TiSiO4 (titanium orthosilicate) in F-43m, No. 216 was studied in SCAN, where its electron effective mass m* equals 3.84 m₀.

Within r2SCAN+D3(BJ), TiSn2S5Se in P3m1 (on the lattice of HfSn2S5Se) is found to have an electron effective mass m* of 0.53 m₀.

CdMg2S4Sn in Pmm2, No. 25 was studied in rev-vdW-DF2, where its electron effective mass m* equals 0.27 m₀.

Within r2SCAN+rVV10, N2ScY in P3m1, No. 156 is found to have an electron effective mass m* of 0.20 m₀.

CGeO4 in C2, No. 5 was studied in DFT (LDA), where its electron effective mass m* equals 0.58 m₀.

Within DFT (LDA), BaPbHf2O6 in P4/mmm (+6.75% shear strain between [110] and [001]) (remark: doubtful) is found to have an electron effective mass m* of 0.89 m₀.

HfO8TiZr2 in P2, No. 3 was studied in GLLB-SC, where its electron effective mass m* equals 1.25 m₀.

Within DFT-PBEsol, scheelite-type silver pertechnetate (under an applied pressure of 3 GPa) is found to have an electron effective mass m* of 0.99 m₀.

Within DFT-PBE, Li2O6TiW in R3, No. 146 (remark: doubtful) is found to have an electron effective mass m* of 2.78 m₀.

Within vdW-DF2, cubic rubidium lead trichloride (under an applied pressure of 0.5 GPa) is found to have an electron effective mass m* of 0.27 m₀.

H6KLuMg in P3m1, No. 156 was studied in optB86b-vdW, where its electron effective mass m* equals 0.48 m₀.

Li2Na2SeTe in R3m, No. 160 was studied in DFT (LDA), where its electron effective mass m* equals 0.26 m₀.

Within DFT-r2SCAN, AlGa3N4 in P3m1, No. 156 (uniaxial [11-20] strain of -0.75%) is found to have an electron effective mass m* of 0.22 m₀.

Within DFT-PBEsol, BrCsI2Sn perovskite in P4/mmm, No. 123 ((001) biaxial strain, ε = +1.5%) (remark: doubtful: the gap is so narrow that the bands may be inverted) is found to have an electron effective mass m* of 0.05 m₀.

Within PBE+U, O6PbSr2Ti in I4/m, No. 87 is found to have an electron effective mass m* of 0.38 m₀.

Within DFT-PBE, InGa3P4 in P3m1 is found to have an electron effective mass m* of 0.16 m₀.

Within DFT-r2SCAN, RbNiCl3 (rubidium nickel chloride) in P6_3/mmc, No. 194 (-2.25% equibiaxial strain in (0001), other strain components zero) (remark: doubtful) is found to have an electron effective mass m* of 4.59 m₀.

Within LDA (VWN), BiGeS7Sb3 in P3m1, No. 156 is found to have an electron effective mass m* of 0.20 m₀.

Within DFT (LDA), Al2O6ScY in P-3m1, No. 164 is found to have an electron effective mass m* of 0.42 m₀.

Hf2SnSiO8 in Cmm2 was studied in PW91, where its electron effective mass m* equals 0.44 m₀.

double perovskite AlH6LiNa2 (+2% [110] uniaxial strain, lateral dimensions fixed) was studied in DFT-r2SCAN, where its electron effective mass m* equals 0.52 m₀.

Within DFT-PBEsol, Mo4SeTe7 in P3m1 (+1% uniaxial strain along [1-100], other dimensions held) is found to have an electron effective mass m* of 0.78 m₀.

Within revTPSS, BiFe2AlO6 in R3 is found to have an electron effective mass m* of 1.61 m₀.

Within DFT-PBEsol, an ultrathin sheet of CdO4Sn3 (uniaxial strain of +2% in the sheet plane, transverse to the shortest primitive vector, no Poisson relaxation) (remark: doubtful) is found to have an electron effective mass m* of 2.25 m₀.